Simulation summary

formula  symmetry  case  functional  remark  result
Al<sub>4</sub>GeO<sub>8</sub>  C2/m  -1% [100] uniaxial strain  GGA-PBEsol  without LO-TO splitting  highest optical phonon frequency at Γ 877 cm⁻¹
Sc<sub>2</sub>SbSe  R-3m  -  LDA  -  elastic constant C<sub>13</sub> 65.91 GPa; elastic constant C<sub>33</sub> 133.3 GPa; elastic constant C<sub>44</sub> 73.39 GPa; Voigt-Reuss-Hill Poisson ratio ν<sub>VRH</sub> 0.253; polycrystalline longitudinal sound velocity 5.198 km s⁻¹; transverse acoustic velocity v<sub>T</sub> in polycrystalline form 2.988 km s⁻¹